Simulation summary

| Crystal | Symmetry | System | Theory | Remark | Result |
|---|---|---|---|---|---|
| MgAl4 | C2/m | - | PBEsol | - | volume per atom 17 Å^3/atom |
| AlY3F12 | Im-3m | - | SevenNet-l3i5 (machine-learned potential) | doubtful: the cell and its end members may not have kept one structure | energy of mixing ΔE_mix (reference states: YF3 and AlF3, both in space group Pm-3m) 68.04 meV/atom |
| Ti5C2N3 | C2/m | B_N (site 1 of 2), 16.7% B | r²SCAN | - | unit cell dimension a 10.06 angstrom; lattice parameter b 3.036 angstrom; lattice parameter c 7.440 angstrom; mean distance between the dopant and its 6 nearest neighbours 2.169 angstrom; per-atom volume change ΔV/V_0 1.761 % |
| Na3As-type Li3P | - | - | HSE06@PBE | - | calculated band-gap energy 1.4 eV |
| InCl | Cmcm | (100) surface, 6.4 Å film | r²SCAN | - | EA 3.3 eV |
| ScHf4N5 | I4/m | (001) surface, 9.0 Å film | WC | doubtful: it includes the strain energy of another functional's geometry | surface formation energy 1.8 J m⁻² |
| ZrHfO4 | I-4m2 | Y_Zr, 11.1% Y | r²SCAN | - | unit cell dimension a 4.018 angstrom; lattice parameter c 10.65 angstrom; mean distance between the dopant and its 6 nearest neighbours 2.222 angstrom; per-atom volume change ΔV/V_0 1.081 % |
| NaKI2 | R-3m | (11-20) surface plane, 9.4 Å film | HSE06 | - | EA 1.8 eV |